Calculated properties

Q: What does r2SCAN+rVV10 give for FrAmS$_{2}$ (R-3m)?
A: The Im ε$_{inter}$ at ħω = 3 eV is 1.9 and the Im ε$_{inter}$ at ħω = 5 eV is 4.4.

Q: What does r2SCAN give for Zr$_{2}$TiNbN (P4/mmm)?
A: The Im ε$_{inter}$ at ħω = 0.5 eV is 86, the Im ε$_{inter}$ at ħω = 0.75 eV is 51, the Im ε$_{inter}$ at ħω = 1 eV is 34, the Im ε$_{inter}$ at ħω = 1.25 eV is 28, the Im ε$_{inter}$ at ħω = 1.5 eV is 27 and the Im ε$_{inter}$ at ħω = 2 eV is 21.

Task: estimate the r2SCAN result for IrGaAl4 (I41/amd).
Answer: Im ε$_{inter}$ at ħω = 0.5 eV 94, Im ε$_{inter}$ at ħω = 0.75 eV 39, Im ε$_{inter}$ at ħω = 1 eV 24, Im ε$_{inter}$ at ħω = 1.25 eV 15, Im ε$_{inter}$ at ħω = 1.5 eV 10 and Im ε$_{inter}$ at ħω = 2 eV 8.2

Q: What does r2SCAN give for Rh$_{5}$IrPd$_{2}$ (I4/mmm)?
A: The Im ε$_{inter}$ at ħω = 0.5 eV is 274, the Im ε$_{inter}$ at ħω = 0.75 eV is 142, the Im ε$_{inter}$ at ħω = 1 eV is 79, the Im ε$_{inter}$ at ħω = 1.25 eV is 51, the Im ε$_{inter}$ at ħω = 1.5 eV is 41 and the Im ε$_{inter}$ at ħω = 2 eV is 27.

Task: estimate the r2SCAN result for AuZn$_{2}$ (Pnma).
Answer: Im ε$_{inter}$ at ħω = 3 eV 15 and Im ε$_{inter}$ at ħω = 5 eV 3.8

Task: estimate the r2SCAN result for CaPd$_{5}$Bi$_{2}$ (Immm).
Answer: Im ε$_{inter}$ at ħω = 0.5 eV 66, Im ε$_{inter}$ at ħω = 0.75 eV 55, Im ε$_{inter}$ at ħω = 1 eV 35, Im ε$_{inter}$ at ħω = 1.25 eV 27, Im ε$_{inter}$ at ħω = 1.5 eV 21 and Im ε$_{inter}$ at ħω = 2 eV 16

Q: What does r2SCAN give for Y$_{2}$Au$_{3}$GaAl$_{4}$ (P-4m2)?
A: The Im ε$_{inter}$ at ħω = 3 eV is 13 and the Im ε$_{inter}$ at ħω = 5 eV is 7.2.

Q: What does r2SCAN give for La$_{2}$Rh$_{4}$SnP$_{3}$ (P-4m2)?
A: The Im ε$_{inter}$ at ħω = 0.5 eV is 38, the Im ε$_{inter}$ at ħω = 0.75 eV is 29, the Im ε$_{inter}$ at ħω = 1 eV is 29, the Im ε$_{inter}$ at ħω = 1.25 eV is 29, the Im ε$_{inter}$ at ħω = 1.5 eV is 18 and the Im ε$_{inter}$ at ħω = 2 eV is 16.

Task: estimate the r2SCAN result for La$_{2}$Pd$_{5}$Pt$_{5}$ (Pmmm).
Answer: Im ε$_{inter}$ at ħω = 0.5 eV 55, Im ε$_{inter}$ at ħω = 0.75 eV 24, Im ε$_{inter}$ at ħω = 1 eV 32, Im ε$_{inter}$ at ħω = 1.25 eV 34, Im ε$_{inter}$ at ħω = 1.5 eV 34 and Im ε$_{inter}$ at ħω = 2 eV 24

Task: estimate the r2SCAN result for AuTi$_{2}$S$_{4}$ (Fd-3m).
Answer: Im ε$_{inter}$ at ħω = 0.5 eV 10, Im ε$_{inter}$ at ħω = 0.75 eV 17, Im ε$_{inter}$ at ħω = 1 eV 11, Im ε$_{inter}$ at ħω = 1.25 eV 9.1, Im ε$_{inter}$ at ħω = 1.5 eV 9.0 and Im ε$_{inter}$ at ħω = 2 eV 11

Q: What does r2SCAN give for Ti7NbN8 (Fm-3m)?
A: The Im ε$_{inter}$ at ħω = 0.5 eV is 51, the Im ε$_{inter}$ at ħω = 0.75 eV is 19, the Im ε$_{inter}$ at ħω = 1 eV is 8.7, the Im ε$_{inter}$ at ħω = 1.25 eV is 5.7, the Im ε$_{inter}$ at ħω = 1.5 eV is 3.4 and the Im ε$_{inter}$ at ħω = 2 eV is 1.8.

Task: estimate the r2SCAN+rVV10 result for Ca$_{2}$GaBiP (P2$_{1}$/m).
Answer: Im ε$_{inter}$ at ħω = 3 eV 11 and Im ε$_{inter}$ at ħω = 5 eV 8.0

Task: estimate the r2SCAN result for TiNbPdAl (P4mm).
Answer: Im ε$_{inter}$ at ħω = 3 eV 15 and Im ε$_{inter}$ at ħω = 5 eV 8.8

Task: estimate the r2SCAN result for La2RhPt7Ge (Amm2).
Answer: Im ε$_{inter}$ at ħω = 3 eV 13 and Im ε$_{inter}$ at ħω = 5 eV 7.1

Task: estimate the r2SCAN result for Pd$_{2}$PtGa$_{2}$ (Cmc2$_{1}$).
Answer: Im ε$_{inter}$ at ħω = 0.5 eV 70, Im ε$_{inter}$ at ħω = 0.75 eV 49, Im ε$_{inter}$ at ħω = 1 eV 25, Im ε$_{inter}$ at ħω = 1.25 eV 24, Im ε$_{inter}$ at ħω = 1.5 eV 25 and Im ε$_{inter}$ at ħω = 2 eV 17

Task: estimate the r2SCAN result for Y2RuAl3 (P63/mmc).
Answer: Im ε$_{inter}$ at ħω = 3 eV 15 and Im ε$_{inter}$ at ħω = 5 eV 7.7

Task: estimate the r2SCAN result for LaPt$_{2}$Cu (R-3m).
Answer: Im ε$_{inter}$ at ħω = 0.5 eV 45, Im ε$_{inter}$ at ħω = 0.75 eV 50, Im ε$_{inter}$ at ħω = 1 eV 28, Im ε$_{inter}$ at ħω = 1.25 eV 19, Im ε$_{inter}$ at ħω = 1.5 eV 15 and Im ε$_{inter}$ at ħω = 2 eV 24

Q: What does r2SCAN give for Y$_{4}$AgGa$_{3}$ (P4/mmm)?
A: The Im ε$_{inter}$ at ħω = 0.5 eV is 26, the Im ε$_{inter}$ at ħω = 0.75 eV is 22, the Im ε$_{inter}$ at ħω = 1 eV is 23, the Im ε$_{inter}$ at ħω = 1.25 eV is 36, the Im ε$_{inter}$ at ħω = 1.5 eV is 34 and the Im ε$_{inter}$ at ħω = 2 eV is 22.

Q: What does r2SCAN give for Pd3Au4Zn2 (C2/m)?
A: The Im ε$_{inter}$ at ħω = 0.5 eV is 66, the Im ε$_{inter}$ at ħω = 0.75 eV is 41, the Im ε$_{inter}$ at ħω = 1 eV is 33, the Im ε$_{inter}$ at ħω = 1.25 eV is 25, the Im ε$_{inter}$ at ħω = 1.5 eV is 20 and the Im ε$_{inter}$ at ħω = 2 eV is 16.

Task: estimate the r2SCAN result for TaNiB$_{2}$ (Pnma).
Answer: Im ε$_{inter}$ at ħω = 3 eV 13 and Im ε$_{inter}$ at ħω = 5 eV 10

Q: What does r2SCAN give for Sc3CuSi2 (Pnma)?
A: The Im ε$_{inter}$ at ħω = 3 eV is 9.5 and the Im ε$_{inter}$ at ħω = 5 eV is 9.6.

Q: What does r2SCAN give for Zr$_{2}$Mn$_{3}$Al (P6$_{3}$/mmc)?
A: The Im ε$_{inter}$ at ħω = 0.5 eV is 65, the Im ε$_{inter}$ at ħω = 0.75 eV is 49, the Im ε$_{inter}$ at ħω = 1 eV is 39, the Im ε$_{inter}$ at ħω = 1.25 eV is 34, the Im ε$_{inter}$ at ħω = 1.5 eV is 32 and the Im ε$_{inter}$ at ħω = 2 eV is 22.

Task: estimate the r2SCAN+rVV10 result for Ba$_{4}$AsOTe (Cmcm).
Answer: Im ε$_{inter}$ at ħω = 3 eV 5.6 and Im ε$_{inter}$ at ħω = 5 eV 5.4

Q: What does r2SCAN give for Rh$_{3}$Pt$_{3}$Zn$_{2}$ (Pmmm)?
A: The Im ε$_{inter}$ at ħω = 0.5 eV is 109, the Im ε$_{inter}$ at ħω = 0.75 eV is 66, the Im ε$_{inter}$ at ħω = 1 eV is 60, the Im ε$_{inter}$ at ħω = 1.25 eV is 55, the Im ε$_{inter}$ at ħω = 1.5 eV is 44 and the Im ε$_{inter}$ at ħω = 2 eV is 21.